First-principles data

compound, system, method, d(Cl–Zr) of the new bond in the product [Å], d(S–O) of the new bond in the product [Å]
unmodified (-111) face of monoclinic-phase ZrO2, "ligand transfer O* + SO2Cl2 → O-SO2Cl* + Cl*, which hands Cl to a top Zr atom (originally bonded to 6 O), A = 1.33 nm² per surface cell", r2SCAN+rVV10, 3.06, 1.50